DFT results

| compound | system | method | remark | result |
|---|---|---|---|---|
| amorphous-phase InGaZnO$_4$ | O atom (bonded to 1 Ga and 2 Zn; 3.46 Å from the defect) at an O vacancy (charge +2; the missing O was bonded to 1 Ga and 2 Zn; nearest metals Zn at 2.3 Å, Zn at 3.0 Å, Ga at 3.4 Å, Zn at 3.5 Å and Ga at 3.6 Å) | LAK on r2SCAN geometries | such values missed their lab check; a learned potential made the glass; includes a lasting rearrangement of the glass | NQCC C_Q for ¹⁷O 3.82 MHz |
| amorphous In-Ga-Zn oxide (In:Ga:Zn = 4:2:3) | O atom (neighbours Ga at 1.87 Å (which has 4 O), In at 2.13 Å (4 O), In at 2.16 Å (5 O); 2.76 Å from the defect) at an O vacancy (charge 0; the missing O was bonded to 1 In, 1 Ga and 2 Zn; nearest metals Ga at 1.7 Å, Zn at 1.9 Å, Zn at 2.0 Å, In at 2.9 Å and Ga at 3.2 Å) | HSE06 on r2SCAN geometries | such values missed their lab check; a learned potential made the glass; the sign means little, as η is near 1 | NQCC C_Q for ¹⁷O 4.70 MHz; electric field gradient asymmetry parameter 0.98 |